Computed values

monoclinic HgCu₂SiSeS₃ (Cm, No. 8)
functional: HSE
computed band gap: 1.4 eV

CuAu-ordered GaSb₀.₅As₀.₅
functional: G0W0 with spin-orbit coupling
computed band gap: 0.5 eV
measured: GaSb0.5As0.5 (alloy, F-43m): band gap 0.81 eV

alpha-sodium alanate
functional: HSE
computed band gap: 5.8 eV

trigonal ZnAgLaAs₂ (P3m1, No. 156)
functional: HSE
computed band gap: 0.8 eV

CsLuCdTe3 (Cmcm)
functional: HSE
computed band gap: 2.2 eV

rhombohedral As₂Te₂Se (R-3m, No. 166)
functional: HSE
computed band gap: 0.8 eV
measured: As2Te2Se (amorphous): optical gap 0.89 eV (optical absorption edge)

orthorhombic ThBa₃Te₇ (Imm2, No. 44)
functional: HSE
computed band gap: 0.7 eV

orthorhombic InCaBr₃ (Cmcm, No. 63)
functional: r²SCAN
computed band gap: 3.5 eV